| Formula | System | Theory | Remark | ΔΔE_TS (covered − clean, each vs. gas phase) [eV] |
|---|---|---|---|---|
| N2O* → N2* + O* on Ru(0001) precovered with 1.3 dmbd nm⁻² | 1.59 nm² cell, dmbd: 2,3-dimethylbutadiene | r²SCAN+rVV10//rev-vdW-DF2 | the same calculation in rev-vdW-DF2 missed its lab check on clean surfaces' barriers; the clean surface's value is doubtful; the clean surface's cell may differ in width | 0.09 |